First-principles data

* Zr3N2 (R-3m), +1.2% axial strain in the [1-100] direction: r2SCAN meta-GGA a-axis lattice constant 3.292 Å, unit-cell edge length c 23.59 Å, calculated density 6.838 g cm⁻³, mean nearest-neighbour distance 2.295 Å, minimum first-shell distance around N 2.293 Å, first-shell N bond distance (max.) 2.321 Å
* 9R-BaRuO3 (R-3m), -3.6% uniaxial strain along [11-20]: r2SCAN meta-GGA a-axis lattice constant 5.762 Å, unit-cell edge length c 21.70 Å, calculated density 7.044 g cm⁻³, mean nearest-neighbour distance 2.140 Å, minimum first-shell distance around Ru 1.954 Å, first-shell Ru bond distance (max.) 2.011 Å [expt.: unstrained BaRuO3 (9R, R-3m): a = 5.75, c = 21.6 Å (ceramic)]